DFT results

We ran optB86b-vdW on NbCoNiAl (F-43m) and found that its magnetic moment is 0.20 Bohr magnetons per atom.
We ran DFT (LDA) on tungsten monohydride (P63/mmc) (-4.5% (0001) biaxial strain) (remark: without LO-TO splitting) and found that its maximum zone-center phonon frequency (no LO-TO splitting) is 1165 cm-1.
We ran PET-OMat-S (machine-learned potential) on CsLiSe (P42/mmc) and found that its enthalpy of formation is -0.75 eV/atom.
When Zr3ZnN (Pm-3m) (on the lattice of Ti3ZnN) is calculated with WC, the density of states N(E) averaged over approximately EF ± 0.2 eV is 0.460 states/eV per atom.